Simulation summary

Crystal	Symmetry	Method	Remark	Maximum zone-center phonon frequency (no LO-TO splitting) [cm^-1]
orthorhombic TaW2Al6	C222, orthorhombic	EAM (force field)	without LO-TO splitting	302
Pb2AlNbO6	Fm-3m	DFT (PBEsol)	without LO-TO splitting	806
monoclinic RbHSe	P21/m, monoclinic	PBE0	without LO-TO splitting	2387
tetragonal Ti4NbN4	I4/m, tetragonal	HSE06 hybrid DFT	without LO-TO splitting	614